hexagonal boron nitride, aluminum substitutional on boron neighboring a beryllium substitutional on boron, at the measured lattice, charge +1, spin 1, about C1 symmetry, nucleus: B with 3 N at 1.42 to 1.44 Å, 3.18 Å from the atom with the most spin / HSE06 / ¹¹B quadrupolar coupling constant C<sub>Q</sub>: 3.72 MHz / electric field gradient asymmetry parameter: 0.06 / Voronoi atomic spin population ρ: -0.024 electrons / s-orbital spin population in the atom's PAW sphere: -0.005 electrons / atomic p spin population ρ<sub>p</sub> (PAW sphere): -0.024 electrons